First-principles data

PBE+D3(BJ) gives SnPtSe4 in P-3m1 a mean density of states in a window of roughly ±0.4 eV centred on E_F of 0.186 states/eV per atom.

DFT-PBE gives Li2MnCoAs2 in P-4m2 (-1.2% biaxial strain in the (001) plane) (remark: doubtful) a lattice strain Δd/d_0 of the (001) planes of 0.952 %.

PBE+D3(BJ) gives AlB7N8 in Imm2 (remark: doubtful) an average electron effective mass of 0.72 m0.

PBE+D3(BJ) predicts that ordered WS1.75Se0.25 in P3m1 (-1% biaxial strain in the (0001) plane) has a calculated VBM–CBM gap of 0.78 eV.

DFT-PBEsol predicts that InGaS3 in R32 has a Voigt–Reuss–Hill shear modulus of 28.01 GPa, a Hill-averaged Young's modulus of 75.84 GPa, a single-crystal elastic constant C11 of 138.3 GPa, a single-crystal elastic constant C12 of 79.07 GPa and a single-crystal elastic constant C13 of 53.98 GPa.

DFT-PBE predicts that InSrN in P42/mmc has a single-crystal elastic constant C33 of 71.31 GPa, a single-crystal elastic constant C44 of 24.18 GPa, a ν_VRH of 0.248, an isotropic aggregate V_P of 4.163 km s⁻¹, a transverse elastic wave velocity in the polycrystal of 2.410 km s⁻¹ and a θ_D from elastic constants of 281.2 K.

PET-OMat-S (machine-learned potential) predicts that PtNi3GeSi3 in Pm (remark: without LO-TO splitting) has an ω_max(Γ) of 384 1/cm.

DFT-PBEsol gives Ca2TiSnO6 in P4/mmm a calculated VBM–CBM gap of 1.83 eV.

When GaAs (F-43m) is measured, the shear modulus is 48.7 GPa, the Young's modulus is 120 GPa (zincblende), the C11 is 119 GPa (zincblende, 300 K, recommended value), the C12 is 53.2 GPa and the C44 is 59.4 GPa (zincblende, single crystal, pure). LAK gives zinc-blende GaAs in F-43m a Voigt–Reuss–Hill shear modulus of 47.20 GPa, a Hill-averaged Young's modulus of 114.7 GPa, a single-crystal elastic constant C11 of 111.5 GPa, a single-crystal elastic constant C12 of 44.97 GPa and a single-crystal elastic constant C44 of 59.70 GPa.

DFT-PBE gives ordered Co2Ge0.5Sn0.5 in P-6m2 (remark: doubtful: it includes the strain energy of another functional's geometry) a heat of formation of 0.10 eV/atom.

SevenNet-0 (machine-learned potential) gives Ba2OTe in P3m1 (at 4.5 GPa) a wavenumber of the lowest-lying optical phonon at the Brillouin zone centre (negative if imaginary) of 26.75 1/cm.

DFT-r2SCAN gives HfReS2Se2 in P3m1 a calculated VBM–CBM gap of 0.00 eV.

DFT-r2SCAN gives a two-dimensional (2D) nanosheet of manganese(II) chloride (on the lattice of CoCl2) an E_vac − E_CBM of 4.09 eV.

DFT-PBE gives Hf2CrMoN4 in P4mm (remark: not the ground state) a heat of formation of -1.02 eV/atom.

DFT-PBEsol gives InScO3 in C2/m (at 10 GPa) a wavenumber of the lowest-lying optical phonon at the Brillouin zone centre (negative if imaginary) of 55.08 1/cm, a mean high-frequency relative permittivity of 4.569 and an orientationally averaged refractive index in the long-wavelength limit of 2.138.

GLLB-SC predicts that Ga3Al3AsP5 in P1 (at 2 GPa) has an average electron effective mass of 0.36 m0.

DFT-r2SCAN predicts that ordered Al0.5In0.5GaO3 in P-3m1 (+1.5% biaxial strain in the (10-10) plane, other dimensions held) has a calculated direct band gap of 2.356 eV.

LAK gives ordered Hf0.75Zr0.25O2 in C2/m (-3% biaxial strain in the (001) plane) a hole effective mass m_h* harmonically averaged over directions of 2.696 m0, a strain energy per atom of 23.74 meV/atom and a mean in-plane stress (negative in compression) of -9.949 GPa.

DFT-PBEsol gives ordered Hf0.5Zr0.5C in P4/nmm a lattice constant a of 3.280 Å, a c-axis lattice parameter of 9.276 Å, a crystal density of 9.776 g/cm³ and an average nearest-neighbour interatomic distance of 2.303 Å.

DFT-PBEsol gives Sr2SnTiO6 in P4/mmm (started as P4mm) a crystal density of 5.752 g/cm³, an average nearest-neighbour interatomic distance of 2.123 Å, a lattice constant a of 3.989 Å, a c-axis lattice parameter of 7.943 Å and a closest interatomic contact involving tin of 1.995 Å.

DFT-PBE gives LiPTe2 in R3m an atomic volume of 30.4 Å³/atom.

SevenNet-l3i5 (machine-learned potential) gives ordered Hf0.5Ti0.5MoSi4 in Pm (-0.8% biaxial strain in the (100) plane) an atomic volume of 14.5 Å³/atom.

SevenNet-l3i5+D3(BJ) (machine-learned potential) gives GeSi3O8 in C2/m an atomic volume of 8.3 Å³/atom.

DFT-PBEsol gives LiAgSe in F-43m a Voigt–Reuss–Hill shear modulus of 19.08 GPa, a Hill-averaged Young's modulus of 51.20 GPa, a single-crystal elastic constant C11 of 73.78 GPa, a single-crystal elastic constant C12 of 43.89 GPa and a single-crystal elastic constant C44 of 22.47 GPa.

DFT-PBEsol predicts that Ga3Ge in C2/m has a crystal density of 6.420 g/cm³, an average nearest-neighbour interatomic distance of 2.668 Å, a lattice constant a of 10.56 Å, a lattice parameter b of 10.16 Å, a c-axis lattice parameter of 2.749 Å and a lattice angle β of the conventional cell of 98.69 °.

r²SCAN+rVV10 gives Pb2ZrTiO6 in Pmm2 (-4.5% uniaxial strain along [010]) a calculated VBM–CBM gap of 2.70 eV.

GFN1-xTB (tight binding) gives ordered Sn0.25Si0.25Ge0.5 in P3m1 (+0.75% biaxial strain in the (0001) plane) a strain energy per atom of 0.835 meV/atom and a mean in-plane stress (negative in compression) of 0.805 GPa.

DFT-PBEsol gives AgBi2S3Br in P21/m (+2.4% uniaxial strain along [100]) (remark: doubtful) a hole effective mass m_h* harmonically averaged over directions of 0.495 m0.

HSEsol predicts that Sn2FeNbO6 in P4/mmm has a net magnetic moment μ of 0.50 Bohr magnetons per atom.

HSE06@PBE predicts that B3PAs2 in Imm2 has a calculated direct band gap of 2.587 eV.

vdW-DF-cx predicts that LaYO3 in P3m1 (at 2.5 GPa) has a calculated direct band gap of 4.359 eV.

DFT-PBE predicts that lutetium niobate in P-4m2 has an atomic volume of 11.5 Å³/atom.